Calculated properties

CrTi<sub>4</sub>N<sub>5</sub> (#166) by WC → magnetic moment per atom 0.21 μB/atom